{"compound": "Tl4SrV2O8", "space_group": "P21", "method": "r2SCAN+rVV10", "crystallographic density D_x [g/cm^3]": 6.79, "energy above the convex hull of competing phases [meV/atom]": 36, "cohesive energy [eV per atom]": 5.02}
{"compound": "Zr2Os5IrB", "space_group": "I4mm", "method": "r²SCAN", "crystallographic density D_x [g/cm^3]": 16.83, "energy above the convex hull of competing phases [meV/atom]": 103, "cohesive energy [eV per atom]": 7.63, "electronic DOS g(E_F) [per eV per atom]": 0.79}
{"compound": "WOTeCl6", "space_group": "C2", "method": "r2SCAN+rVV10", "crystallographic density D_x [g/cm^3]": 3.85, "energy above the convex hull of competing phases [meV/atom]": 67, "cohesive energy [eV per atom]": 3.52}
{"compound": "BaBiS2F", "space_group": "P2_1/m", "method": "r2SCAN+rVV10", "crystallographic density D_x [g/cm^3]": 5.71, "cohesive energy [eV per atom]": 4.37}